DFT results

| Formula | Symmetry | Case | Theory | Result |
|---|---|---|---|---|
| SrCaAsCl | No. 160 | - | TASK | hole effective mass mh* harmonically averaged over directions 0.882 m₀ |
| Ga7AlS8 | No. 156 | uniaxial strain ε = +0.5% along [11-20] | HSE06+D3(BJ) | atomic volume 20.9 Å^3/atom |